{"formula": "Na3GeTaSi3O12", "sg": "#206", "xc": "r2SCAN", "formation energy [eV per atom]": -2.7}
{"formula": "TlTeI3", "sg": "P1", "xc": "phonons at Γ and the response to a field (r2SCAN+rVV10)", "static permittivity, as AMSET was given it": 17.3, "polar phonon's effective energy [meV]": 10}